First-principles data

| compound | symmetry | system | experiment | method | remark | result |
|---|---|---|---|---|---|---|
| TiTe3 | P21/m | - | - | r2SCAN+rVV10 | - | bulk modulus B0 36 GPa |
| Ag2HgSiTe2S2 | C2 | - | - | an optimally tuned hybrid (PBE-based) | - | tuned percentage of short-range HF exchange 28.9 %; spatial spread of the Wannier orbital on which the hybrid functional is tuned 3.14 Å² |
| Ti3AsN | Cmcm | - | - | PBEsol | - | bulk modulus B0 189 GPa |
| Ca24Mg7ZnO32 | Fmmm | - | - | r2SCAN0 | - | V/N 12.6 Å³/atom |
| Sc3BC3 | P4/mmm | (110) surface plane | - | r2SCAN | - | surface energy σ 1.26 J/m^2 |
| La2MgRuO6 | R-3 | - | - | r2SCAN | - | bulk modulus B0 167 GPa |
| Ti3IrO | Cmcm | - | - | r2SCAN | - | bulk modulus B0 207 GPa |
| Cu3As | Pmmn | - | Cu3As (hexagonal): density 8 g/cm³ | r2SCAN | - | mass density 8.60 g cm⁻³; decomposition energy (negative if stable) 61 meV atom⁻¹; E_coh per atom 3.58 eV atom⁻¹; Fermi-level density of states 0.19 per eV per atom |
| Ag2GeTe2S | Cmc21 | - | - | HSE06 | - | theoretical smallest direct band-gap energy Eg,dir 0.86 eV |
| ordered AlSb0.5As0.5 | I-42d | (102) surface plane | - | the study of adsorption in HSE06+D4 (starting from r2SCAN's structures) | - | HSE06+D4 adsorption energy of oxygen 0.06 eV; HSE06+D4 adsorption energy of sulfur -0.57 eV; HSE06+D4 adsorption energy difference (O minus S) 0.632 eV |
| Pd4ZnSi | Pmc21 | - | - | r2SCAN | - | mass density 10.10 g cm⁻³; decomposition energy (negative if stable) 26 meV atom⁻¹; E_coh per atom 4.34 eV atom⁻¹; Fermi-level density of states 0.45 per eV per atom |
| Ti6PdGaN2 | Fm-3m | - | - | r2SCAN | the magnetic order is undecided | largest site-resolved magnetic moment 0.18 μB; magnetization 0.14 T; absolute value of the spin polarization at EF 55 %; energy by which FM order is favored over the best competing order 3 meV per magnetic atom |
| ZnBeS2 | I-42d | - | - | DD-r2SCANH with spin-orbit coupling | - | energy by which the lowest direct gap exceeds the band gap with the DD-r2SCANH functional 0.00 eV |
| Pb4ZnTiNb2O12 | Pma2 | spin-restricted | - | r2SCAN | - | V/N 13.6 Å³/atom |
| Na2FeF5 | C2/c | - | - | HSE06 | - | V/N 13.6 Å³/atom |
| LiAg15Al16Se8S24 | P1 | - | - | r2SCANh | - | theoretical Eg 3.03 eV |